DFT results

SrNiSn3 (I4mm), K substituting for Sr, 1 in 5; r2SCAN; energy of substitution 1.29 eV
B3Si (Imma), Cr substituting for B (site 2 of 4), 1 in 24; r2SCAN; energy of substitution 3.96 eV
In2GaAlN4 (P-42m), substitutional Sn impurity at the Ga site (Sn_{Ga}), site fraction 1/4; HSE06 (remark: doubtful: it includes the strain energy of another functional's geometry); energy of substitution 2.29 eV
Ga7Te10 (R32), Au substituting for Te (site 2 of 5), 1 in 20; r2SCAN+SOC (remark: doubtful: it includes the strain energy of another functional's geometry); energy of substitution 1.46 eV
Sc7Si2Te2 (Imm2), substitutional Al impurity at the Si site (Al_{Si}), site fraction 1/6; SevenNet-0 (machine-learned potential); energy of substitution 0.94 eV
D019 Mn3Ga, substitutional Na impurity at the Mn site (Na_{Mn}), site fraction 1/18; HSE06 (remark: not the ground state); energy of substitution 0.66 eV
Pt2PdGe (Fmmm), substitutional Ag impurity at the Pt site (Ag_{Pt}) (13-fold site), site fraction 1/16; r2SCAN+rVV10 (remark: doubtful: it includes the strain energy of another functional's geometry); energy of substitution 0.63 eV
delafossite PdCoO2 (R-3m), Y substituting for Pd, 1 in 7; optB88-vdW (remark: doubtful: it includes the strain energy of another functional's geometry); energy of substitution -4.23 eV
MgAg2Sn (P4/mmm), substitutional In impurity at the Sn site (In_{Sn}), site fraction 1/8; vdW-DF (remark: doubtful: it includes the strain energy of another functional's geometry); energy of substitution -0.13 eV
Cu3Au-type Pd3Sn, substitutional Fe impurity at the Pd site (Fe_{Pd}), site fraction 1/24; PBEsol (remark: doubtful); energy of substitution 1.13 eV
CaCoSi (P4/nmm), Mn substituting for Co, 1 in 8; r2SCAN+rVV10; energy of substitution 0.77 eV
ScAuSnS2Se (Cmcm), substitutional As impurity at the Se site (As_{Se}), site fraction 1/6; PBEsol; energy of substitution 1.35 eV